{"compound": "Pd2AuBi4", "space_group": "R-3m", "system": "neutral Pd vacancy, 28-atom cell", "method": "HSE06", "density of states within about 0.4 eV of the Fermi energy [states/eV per atom]": 0.361}
{"compound": "Ca2Pt4NiGe3", "space_group": "P-4m2", "system": "neutral C interstitial, 30-atom cell", "method": "r2SCAN+SOC", "density of states within about 0.4 eV of the Fermi energy [states/eV per atom]": 0.521}
{"compound": "Hf3S4Te2", "space_group": "No. 164", "system": "neutral tellurium-on-hafnium antisite defect (3-fold site), periodic cell with 36 atoms", "method": "HSE06+D3(BJ)", "density of states within about 0.4 eV of the Fermi energy [states/eV per atom]": 0.107}
{"compound": "Hf2ZrC2N", "space_group": "No. 156", "system": "molybdenum incorporated on the hafnium sublattice (next to 3 C and 3 N), 1/8 substitution", "method": "r2SCAN+SOC", "density of states within about 0.4 eV of the Fermi energy [states/eV per atom]": 0.243}
{"compound": "Fe8Co7Ni", "space_group": "No. 139", "system": "neutral missing cobalt atom (site 2 of 4), periodic cell with 32 atoms", "method": "PBEsol", "density of states within about 0.4 eV of the Fermi energy [states/eV per atom]": 0.885, "DOS spin polarization near EF [%]": -63.80, "total magnetic moment per cell [μ_B]": 67.39, "maximum local spin moment [μ_B]": 2.795}
{"compound": "Sc3Ga", "space_group": "No. 221", "system": "neutral missing gallium atom, periodic cell with 32 atoms", "method": "HSE06", "density of states within about 0.4 eV of the Fermi energy [states/eV per atom]": 1.182}
{"compound": "Nb4VRu", "space_group": "P4/mmm", "method": "r2SCAN+SOC", "density of states within about 0.4 eV of the Fermi energy [states/eV per atom]": 0.892}
{"compound": "Hf4Nb2Al3C3", "space_group": "No. 15", "method": "HSE06", "density of states within about 0.4 eV of the Fermi energy [states/eV per atom]": 0.278}
{"compound": "RuIr3", "space_group": "P63/mmc", "system": "Pd substituting for Ir, 1 in 18", "method": "LDA", "density of states within about 0.4 eV of the Fermi energy [states/eV per atom]": 1.106}
{"compound": "In5N2As3", "space_group": "No. 44", "method": "MS-PBEl", "density of states within about 0.4 eV of the Fermi energy [states/eV per atom]": 0.049}
{"compound": "Ta2Nb4C3N3", "space_group": "No. 164", "system": "neutral missing niobium atom (site 1 of 2), periodic cell with 48 atoms", "method": "HSE06", "density of states within about 0.4 eV of the Fermi energy [states/eV per atom]": 0.237}
{"compound": "PtCoO2", "space_group": "R-3m", "system": "Ag substituting for Pt, 1 in 7", "method": "WC", "remark": "doubtful: the average over energy may be far from the value at the Fermi level itself, and can even change the other way", "density of states within about 0.4 eV of the Fermi energy [states/eV per atom]": 0.310}
{"compound": "La2Sc3", "space_group": "No. 166", "method": "r2SCAN", "density of states within about 0.4 eV of the Fermi energy [states/eV per atom]": 1.321}
{"compound": "TaRe3S4Te4", "space_group": "R3m", "system": "Sb substituting for S (next to 3 Re), 1 in 16", "method": "PBEsol", "density of states within about 0.4 eV of the Fermi energy [states/eV per atom]": 0.442}
{"compound": "Y2RhGa6", "space_group": "No. 147", "system": "neutral missing yttrium atom, periodic cell with 27 atoms", "method": "MGGAC", "density of states within about 0.4 eV of the Fermi energy [states/eV per atom]": 0.461}
{"compound": "TiCu2Ge", "space_group": "P4/mmm", "method": "HSE06", "density of states within about 0.4 eV of the Fermi energy [states/eV per atom]": 0.378}
{"compound": "LaPtGa2Al4", "space_group": "No. 123", "method": "PBEsol+SOC", "density of states within about 0.4 eV of the Fermi energy [states/eV per atom]": 0.216}
{"compound": "Sr2Pd4P3Sb", "space_group": "No. 115", "system": "cadmium incorporated on the antimony sublattice, 1/4 substitution", "method": "HISS", "density of states within about 0.4 eV of the Fermi energy [states/eV per atom]": 0.362}
{"compound": "Co4Al13", "space_group": "No. 58", "system": "gallium incorporated on the aluminum sublattice (site 8 of 15), 1/78 substitution", "method": "HISS", "density of states within about 0.4 eV of the Fermi energy [states/eV per atom]": 0.214}
{"compound": "AgAl", "space_group": "No. 221", "method": "HSE06", "remark": "doubtful", "density of states within about 0.4 eV of the Fermi energy [states/eV per atom]": 0.405}
{"compound": "Ti4Nb4Si5Ge3", "space_group": "No. 6", "system": "neutral missing niobium atom (next to 2 Ge, 2 Nb, 6 Si and 2 Ti), periodic cell with 32 atoms", "method": "r2SCAN+SOC", "density of states within about 0.4 eV of the Fermi energy [states/eV per atom]": 0.557}
{"compound": "B20 PtAl", "space_group": "No. 198", "method": "LDA (VWN)", "density of states within about 0.4 eV of the Fermi energy [states/eV per atom]": 0.237}
{"compound": "Sn3Si5Ge8", "space_group": "No. 160", "system": "phosphorus incorporated on the germanium sublattice (site 4 of 8), 12.5% P-doped", "method": "PBEsol", "density of states within about 0.4 eV of the Fermi energy [states/eV per atom]": 0.138}
{"compound": "Ag6ZnGa5", "space_group": "No. 12", "system": "neutral missing gallium atom (next to 6 Ag, 5 Ga and 1 Zn), periodic cell with 36 atoms", "method": "r2SCAN", "density of states within about 0.4 eV of the Fermi energy [states/eV per atom]": 0.307}
{"compound": "La2GaAl7", "space_group": "No. 115", "system": "neutral missing lanthanum atom, periodic cell with 30 atoms", "method": "MS1", "density of states within about 0.4 eV of the Fermi energy [states/eV per atom]": 0.386}
{"compound": "Zr4ZnGa", "space_group": "No. 97", "system": "neutral zinc interstitial, periodic cell with 24 atoms", "method": "r2SCAN+rVV10+SOC", "density of states within about 0.4 eV of the Fermi energy [states/eV per atom]": 0.833}
{"compound": "Ni3Ga7", "space_group": "No. 229", "system": "iron incorporated on the nickel sublattice, 1/12 substitution", "method": "HSE06", "density of states within about 0.4 eV of the Fermi energy [states/eV per atom]": 0.255}
{"compound": "TiNb7", "space_group": "No. 139", "system": "tin incorporated on the niobium sublattice (site 2 of 3), 1/28 substitution", "method": "PBEsol", "density of states within about 0.4 eV of the Fermi energy [states/eV per atom]": 1.333}
{"compound": "Ti3Se4", "space_group": "P63/m", "method": "r2SCAN+SOC", "density of states within about 0.4 eV of the Fermi energy [states/eV per atom]": 0.599}
{"compound": "Ti2Pt9Pd", "space_group": "No. 123", "system": "cobalt incorporated on the platinum sublattice (site 3 of 4), 1/18 substitution", "method": "PBEsol", "density of states within about 0.4 eV of the Fermi energy [states/eV per atom]": 0.777, "DOS spin polarization near EF [%]": -5.73, "maximum local spin moment [μ_B]": 1.318}
{"compound": "Hf4NbC5", "space_group": "No. 12", "system": "neutral missing hafnium atom (site 2 of 2), periodic cell with 30 atoms", "method": "r2SCAN+SOC", "density of states within about 0.4 eV of the Fermi energy [states/eV per atom]": 0.218}
{"compound": "RuNiAl12", "space_group": "No. 38", "system": "neutral missing aluminum atom (next to 10 Al and 1 Ni), periodic cell with 42 atoms", "method": "r2SCAN", "density of states within about 0.4 eV of the Fermi energy [states/eV per atom]": 0.343}